Simulation summary

[HSEsol] NiCu₂ in I4/mmm: computed band gap = 0.00 eV